* clean Al(111), surface Al atom (bonded to 9 Al, and to O of the adsorbate; level with the adsorbate-free surface's top heavy atom; one of 2 alike) beside reacted NO (split into N (on Al) and O (on Al)), coverage 0.91 × 10¹⁴ cm⁻²: RPBE ΔSCF on r2SCAN+rVV10 geometries (remark: its lab check passed, but had no case like this; other products may be lower) EB(Al 2p3/2) (EF = 0, calibrated to one experimental line) 73.06 eV, EB(Al 2p3/2) − EB(substrate Al 2p3/2) 0.42 eV
* bare AlN(10-10), surface Al atom (bonded to 3 N, and to C of the adsorbate; level with the adsorbate-free surface's top heavy atom) beside reacted AlEt3 (split into C4H10Al (on Al and N) and C2H5 (on Al)), coverage 1.08 per nm²: PBEsol ΔSCF on r2SCAN+rVV10 geometries (remark: its lab check passed, but had no case like this; its calibration, in a metal, may not carry over; other products may be lower) Al 2p3/2 binding energy (referenced to the vacuum level of the adsorbate-free surface, calibrated to one measured line) 78.31 eV